DFT results

At the DFT-PBEsol level, neutral In on the Al site in rhombohedral ordered Ag3In0.5Al0.5 in R-3 (32-atom supercell, referenced to the pure elements) shows a formation energy of -0.02 eV.
At the DFT (LDA) level, a neutral Ge vacancy (next to 5 Ge, 2 Mo and 3 Ti) in orthorhombic TiMo2Ge6 in C222 (36-atom supercell, referenced to the pure elements) (remark: doubtful: it includes the strain energy of another functional's geometry) shows a formation energy of 1.33 eV.
At the DFT-HSE06 level, a neutral Mg vacancy (site 2 of 3) in SrMg6Al2 in P4/mmm (72-atom cell, from the pure elements) (remark: doubtful: it includes the strain energy of another functional's geometry) shows a formation energy of 0.84 eV.
According to DFT-HSE06, neutral Al on the P site (next to 3 Al and 1 Ga) in monoclinic GaAl3P3As in Pm (32-atom supercell, referenced to the pure elements) (remark: doubtful: it includes the strain energy of another functional's geometry) has a formation energy of 4.13 eV.